## ScAlBr4Cl2 in P-1
PW91 results
remark: doubtful: it includes the strain energy of another functional's geometry
formation enthalpy: -1.5 eV per atom

## epsilon-Au₃In
DFT (PBE) results
remark: doubtful: it includes the strain energy of another functional's geometry
formation enthalpy: -0.1 eV per atom